{"compound": "Hf1 N3 Zr2", "space_group": "P-3m1, No. 164", "method": "WC", "remark": "doubtful: it includes the strain energy of another functional's geometry", "ΔE_f [eV/atom]": -2.16}
{"compound": "Ge1 Ni1 Pt1 Si1", "space_group": "P2₁/m, No. 11", "method": "MACE-MPA-0 (machine-learned potential)", "bulk elastic modulus [GPa]": 146}
{"compound": "Ge1 Si3", "space_group": "R3m, No. 160", "system": "C_Ge, biaxially strained by +1.5% in the (0001) plane ({111} in cubic notation), substituted fraction 1/7", "method": "PBEsol", "unit cell dimension a [Å]": 3.938, "unit-cell parameter c [Å]": 18.47, "average of the 4 shortest interatomic distances from the doping site [Å]": 2.009, "lattice volume change on a per-atom basis [%]": -2.438}
{"compound": "WVS4", "space_group": "P-6m2", "system": "P substituting for S (next to 3 W), 25% P", "method": "PBE", "density of states N(E) averaged over approximately E_F ± 0.4 eV [states/eV per atom]": 0.631, "spin polarisation in the vicinity of the Fermi level [%]": -10.51, "total spin moment per cell [μB]": 0.814, "highest spin magnetic moment among all atomic sites [μB]": 0.670}
{"compound": "zinc blende BSb(110) surface", "system": "film 3.7 angstroms in thickness", "method": "PBEsol", "electron affinity χ [eV]": 4.16}
{"compound": "CoCu2Al3", "space_group": "P4/mmm", "system": "neutral Cu vacancy, 24-atom cell", "method": "LDA", "density of states N(E) averaged over approximately E_F ± 0.4 eV [states/eV per atom]": 0.323, "spin polarisation in the vicinity of the Fermi level [%]": -2.47, "total spin moment per cell [μB]": 2.149, "highest spin magnetic moment among all atomic sites [μB]": 0.585}
{"compound": "Ge1 In4 O14 Si3", "space_group": "R-3m, No. 166", "method": "PBE+D3(BJ)", "hole conductivity effective mass (directional harmonic mean) [m0]": 3.266}
{"compound": "Co1 Cu2", "system": "(0001)-oriented film, ~13 Å slab cut parallel to {111} of the cubic parent structure, with Ag occupying the outermost Cu sites", "method": "PBE", "mean distance to the closest neighbouring atom [Å]": 2.520, "out-of-plane distance between the outermost atoms [Å]": 11.16, "distance from a substituent to the closest unsubstituted atom of the slab [Å]": 2.828}